| formula | symmetry | method | computed smallest direct gap [eV] |
|---|---|---|---|
| BiCa<sub>3</sub>P | P-6m2 | DFT-PBE | 0.176 |